Computed values

Compound & Symmetry & System & Functional & Remark & Isotropic hyperfine coupling constant of ¹⁷⁷Hf [MHz] & ¹⁷⁷Hf anisotropic hyperfine parameter b (A∥ = a + 2b) [MHz] \\
\hline
baddeleyite-type HfO$_2$ & - & N$_\text{i}$, charge +2, spin 1/2, about C1 symmetry, nucleus: Hf with 7 O at 2.06 to 2.27 Å and 1 N at 2.40 Å, 2.4 Å from the atom with the most spin & r²SCAN on HSE06 geometries & the isotropic part lacks core polarization & -8.86 & -0.76 \\
HfO$_4$Zr & No. 7 & F$_\text{O}$, polar orthorhombic phase, Hf and Zr in alternate (001) planes, charge 0, spin 1/2, on the O site with 1 Hf and 2 Zr at a mean 2.11 Å, about C1 symmetry, nucleus: Hf with 7 O at 2.04 to 2.27 Å, 3.49 Å from the atom with the most spin & DFT-HSE06 & hardly checked against measurements for such a metal; the isotropic part lacks core polarization & 7.11 & -0.36 \\
hafnon (HfO$_4$Si) & - & V$_\text{Si}$, charge 0, spin 1, about C1 symmetry, nucleus: Hf with 8 O at 1.97 to 2.36 Å, 4.19 Å from the atom with the most spin & r²SCAN on HSE06 geometries & a lower, rearranged state exists; the state is in doubt; the isotropic part lacks core polarization & 7.74 & 0.80 \\